Simulation summary

According to ωB97M-V/C-PCM//B3LYP-D4, the aqueous cleavage of the Si-Sn bond of SiH2(OH)-SnH3 (a cluster model of SiGeSn) by water (3 further explicit waters, in pure water, direct path with no adduct) (remark: this method missed its lab check) has a ΔG of the reactant complex vs. separated reactants (25 °C) of 21.2 kJ/mol, a relative free energy of the first TS at 25 °C (Si–O formation, Si–Sn rupture and H transfer, separated reactants taken as zero) of 59.0 kJ/mol, a Gibbs free energy of the intermediate (bond cleaved, new group on the central atom) relative to the separated reactants at 25 °C of 32.1 kJ/mol, a ΔG‡(TS2, H transfer) measured from the separated reactants at 25 °C of 31.9 kJ/mol and a Gibbs free energy change from the separated reactants to the product complex at 25 °C of -62.0 kJ/mol.
At the RPBE level, cubic gold (Au) [Fm3̄m] (stretched along [110], otherwise unconstrained) (remark: the same calculation in r2SCAN missed its lab check; so low a stress is rough, and there may be a later peak) shows an ideal strength in tension (first peak of the true stress vs. strain curve) of 0.91 GPa.